{"compound": "Ti8Al4CN3", "space_group": "P-3m1", "system": "-2% uniaxial strain along [1-100]", "method": "r2SCAN", "calculated electronic band gap [eV]": 0.00}